First-principles data

Within r2SCAN+rVV10, a rearranged form of bare β-Si3N4(0001), after adsorbing 5.3 Cl per nm² (1.50 nm² cell) (remark: a rebuilt layer, which a real surface needn't reach; from a provisional projection) is found to have an ICOHP(Cl-Si), mean for added Cl bonded to 1 Si of -7.95 eV and an ICOBI-derived mean bond order of Cl–Si bonds formed by added Cl having 1 Si in the first coordination shell of 0.89.